DFT results

1. Na2TlCl5 in #107: PET-OMAD-S (machine-learned potential) formation energy -1.21 eV/atom
2. Ta8Nb3 in #12, (001) in-plane biaxial strain of -3%: SOGGA calculated band gap 0.00 eV
3. Hf5TaC6 in #12: DFT-r2SCAN volume per atom 12.2 Å³/atom
4. SrCu6F8 in #148, (0001) in-plane biaxial strain of +1.5%: DFT-HSE06 calculated band gap 1.90 eV
5. C10H6Ga2F4N4 in #12, under uniaxial strain of +3% in the [001] direction: r2SCAN+D3(BJ) volume per atom 11.8 Å³/atom
6. Na2Ga2SeTe3 in #42, fixed In2Ga2SeTe3 cell: DFT-PBEsol calculated direct band gap 0.624 eV
7. Mg2Y2Rh4SnSi3 in #12, 46% unlike-species pairs, P-1 ordering: MACE-MPA-0 (machine-learned potential) formation energy -0.84 eV/atom
8. Ti2NbCu6Al3 in #123: DFT-HSE06 (remark: doubtful) volume per atom 13.9 Å³/atom
9. HfTaSTe3 in #156: HSE06+D3(BJ) calculated band gap 0.00 eV
10. MgCd3SeTe3 in #156, (0001) in-plane biaxial strain of -2.4%: DFT-PBEsol strong-absorption onset (α = 10 μm⁻¹) 2.499 eV, reflectance at 589 nm 26.88 %, 589 nm refractive index 3.110, extinction coefficient at 589 nm 0.346, 193 nm refractive index 1.457, extinction coefficient at 193 nm 2.192
11. LuAlCl6 in #5: PET-OMAD-S+D3(BJ) (machine-learned potential) (remark: without LO-TO splitting) top zone-centre optical mode 368 1/cm
12. β-TeO2 in Pbca, -1.5% biaxial strain in the (001) plane: AK13 hole eff. mass (directional harmonic avg.) 1.020 m₀
13. zirconium triselenide in #63: HSE06+D3(BJ) (remark: doubtful: it includes the strain energy of another functional's geometry) formation energy -1.25 eV/atom
14. LiGe2As3 in #44: PET-OMat-S (machine-learned potential) frequency of the lowest Γ-point optical mode (negative values denote imaginary frequencies) 62.02 1/cm
15. Mg2Pb3S3Se2 in #44, P = 2 GPa: DFT-r2SCAN electron band mass 0.30 m₀
16. Mg3Zn3S2Se4 in #156, P = 2 GPa: DFT-r2SCAN calculated band gap 2.51 eV
17. CuMnPO5 in #2: DFT-PBEsol volume per atom 11.0 Å³/atom
18. HfSnTe4 in #164: rev-vdW-DF2 DOS within ~0.4 eV of E_F 0.448 states/eV per atom
19. SrPbZr3O8 in #8: DFT (LDA) (remark: doubtful: it includes the strain energy of another functional's geometry) formation energy -3.37 eV/atom
20. monoclinic aluminum niobate in #12: WC (remark: doubtful) electron band mass 1.25 m₀
21. Ti7As in #139: PET-MAD-S 1.6 (machine-learned potential) formation energy -0.26 eV/atom
22. NbWMn4 in #164, (0001) in-plane biaxial strain of +1%: DFT-PBEsol (remark: doubtful: the average over energy may be far from the value at the Fermi level itself, and can even change the other way) DOS within ~0.4 eV of E_F 1.392 states/eV per atom
23. MgBeZn2Se4 in #121: DFT-PBEsol θ_D^el 293.7 K
24. YNi3Si2 in #191: DFT-r2SCAN formation energy -0.73 eV/atom
25. MgTaCo2 in #225, fixed MgZrCo2 cell: DFT-r2SCAN calculated band gap 0.00 eV
26. B2 iron monoaluminide: WC (remark: doubtful: it includes the strain energy of another functional's geometry) formation energy -0.30 eV/atom [lab value: formation enthalpy = -50 kJ/mol (B2)]
27. BeZn3SeTe3 in #38: TASK calculated band gap 2.50 eV
28. Sc2Rh4ZnSn in R-3m: PET-OMat-S (machine-learned potential) formation energy -0.84 eV/atom
29. NbVB2 in #2: DFT-r2SCAN formation energy -0.82 eV/atom
30. Ti10TaNb in #12, (001) in-plane biaxial strain of +2.4%: DFT-r2SCAN DOS within ~0.4 eV of E_F 1.507 states/eV per atom, strain energy E_s 2.871 meV per atom, mean in-plane normal stress in the tension-positive convention 1.306 GPa
31. TiWCo4Ag2 in #115: MACE-MPA-0 (machine-learned potential) formation energy 0.26 eV/atom
32. Sc3Ti5N8 in #166, under uniaxial strain of -1% in the [1-100] direction: DFT-r2SCAN DOS within ~0.4 eV of E_F 0.348 states/eV per atom, strain energy E_s 1.558 meV per atom, longitudinal stress in uniaxial tension (+) or compression (−) -4.607 GPa